{"compound": "trigonal SrCa2As2", "space_group": "P-3m1", "method": "rMGGAC", "remark": "doubtful: the run may have ended in a false, metastable or unconverged electronic or spin state", "calculated bandgap [eV]": 2.1}
{"compound": "rocksalt BaO", "system": "uniaxially strained by +0.8% along [001]", "method": "HSE", "volume per atom [A^3/atom]": 21}
{"compound": "Sc3BiSeTe5", "space_group": "Cm", "system": "-2% biaxial strain in the (100) plane", "method": "vdW-DF2", "volume per atom [A^3/atom]": 33}
{"compound": "trigonal Tl2AgIrCl6", "space_group": "P-3m1", "method": "SCAN", "calculated minimum direct band gap [eV]": 2.471}